Formula & Symmetry & Case & Theory & Remark & Result \\
\hline
ordered Mg$_{0.5}$Cd$_{0.5}$S & No. 156 & -2% [11$\bar{2}$0] uniaxial strain & PBEsol & without LO-TO splitting & highest-frequency Γ mode without LO–TO splitting 335 cm-1 \\
Cd$_{2}$SSe$_{2}$Zn & No. 8 & - & r²SCAN & - & lattice constant a 15.33 Å; unit-cell parameter b 4.148 Å; c-axis lattice parameter 10.01 Å; density ρ 5.197 g/cm3; average nearest-neighbor distance 2.502 Å; lattice angle β of the conventional cell 105.5 degrees \\
SrHfO3 & Amm2 & - & SCAN & doubtful: it includes the strain energy of another functional's geometry & relative energy E$_{rel}$ (reference: P4mm structure) 0.07 meV per atom \\
Cu$_{3}$S$_{2}$Se & No. 187 & +2.4% [0001] uniaxial strain & LDA & - & V/N 17.3 Å³ per atom \\
cubic CsPbBr3 & Pm-3m & -1% biaxial strain in the (111) plane & AM05 & - & strain-induced change in total energy 0.548 meV per atom; average in-plane stress (tensile positive) -0.198 GPa \\
WP & I41md & - & PBE & - & near-Fermi-level density of states (DOS, window half-width ≈ 0.2 eV) 0.551 states/eV per atom; mean Fermi velocity ⟨v$_{F}$⟩ 4.595 10⁵ m/s \\
Co4B3 & C2/c & +1.5% biaxial strain in the (100) plane & PBE & - & near-Fermi-level density of states (DOS, window half-width ≈ 0.4 eV) 0.944 states/eV per atom; spin polarization ratio near the Fermi energy -25.45 %; maximum local spin moment 0.343 Bohr magnetons; strain-induced change in total energy 4.591 meV per atom; average in-plane stress (tensile positive) 5.845 GPa \\
Al$_{4}$BN$_{6}$Sc & No. 8 & at 3 gigapascals & PBE & - & m$_{e}$* 0.40 m₀ \\
Sr4RuIrO8 & C2/m & -1% biaxial strain in the (010) plane & SevenNet-0 (machine-learned potential) & - & strain-induced change in total energy 1.626 meV per atom; average in-plane stress (tensile positive) -1.859 GPa \\
Sn4SSe2Te & Pm & - & rev-vdW-DF2 & - & density ρ 5.856 g/cm3; average nearest-neighbor distance 2.764 Å; lattice constant a 4.571 Å; unit-cell parameter b 4.213 Å; c-axis lattice parameter 11.67 Å; lattice angle β of the conventional cell 90.38 degrees \\
Ge$_{2}$HfTa & No. 123 & - & LDA & - & formation enthalpy -0.31 eV/atom \\
MoSe$_{8}$V$_{3}$ & No. 12 & - & LDA & - & total magnetic moment per atom 0.22 μB per atom \\